formula, space group, case, functional, remark, result
SnLa6P4(0 1 0) surface, Cmcm, "terminated by 2 La, with LaSn beneath", r²SCAN+rVV10, -, WF 3.18 eV
zinc-blende GaAs, F-43m, "Be on Ga's site, in the growth that favours it most", r²SCAN with HSE06 band edges, -, "defect formation energy ΔH_D,q (q = 0, E_F = E_V) 0.44 eV; defect formation energy ΔH_D,q (q = -1, E_F = E_V) 0.47 eV"
TiZrBa2O6(2 1 0) surface, Fm-3m, "terminated by a half-occupied layer of Ba2O2, with ZrTiO4 beneath", r²SCAN, -, calculated forbidden gap width at the crystal surface 2.81 eV
spodumene (AlLiSi2O6), -, V_{Si}, r²SCAN with HSE06 band edges, further charges may be stable, (3-/4-) thermodynamic transition level above the valence band edge 3.99 eV; (3-/4-) thermodynamic transition level below the conduction band edge 3.55 eV
Zn2TeS, Cm, "Li_{Zn}, 2a (0.74, 0, 0.2)", r²SCAN with HSE06 band edges, -, (0/-) thermodynamic transition level above the valence band edge 0.05 eV; (0/-) thermodynamic transition level below the conduction band edge 2.06 eV
RuNiLaSi2(1 0 1) surface, I-4m2, "Ni-terminated, with Si beneath", r²SCAN, -, WF 4.97 eV
Ti2ZrO6(0 1 0) surface, Cm, "Ti2ZrO6-terminated, with Ti2ZrO6 beneath, from the bulk band edges", HSE06, -, ionization energy 7.76 eV
dithorium oxide phosphate, Cmce, "Zr_{Th}, at the allowed chemical potentials that minimize its formation energy", r²SCAN with HSE06 band edges, -, "defect formation energy ΔH_D,q (q = 0, E_F = E_V) 0.65 eV; defect formation energy ΔH_D,q (q = -1, E_F = E_V) 6.59 eV; defect formation energy ΔH_D,q (q = -2, E_F = E_V) 13.59 eV"
Ti2Nd2O5S2, I4/mmm, Al_{Ti}, r²SCAN with HSE06 band edges, 4f levels left out, (0/-) thermodynamic transition level above the valence band edge 0.00 eV; (0/-) thermodynamic transition level below the conduction band edge 2.03 eV
TaMnP, Pnma, "(112) surface, ending in MnP2 over Ta", r²SCAN, -, WF 4.22 eV
Ga4Au3Sr(1 0 2) surface, P4/mmm, "Ga-terminated, with AuGa beneath", r²SCAN, -, WF 3.91 eV
Co5V4Sb5(1 1 0) surface, I-4, "Sb-terminated, with Co beneath, from the bulk band edges", r²SCAN, -, EA 3.99 eV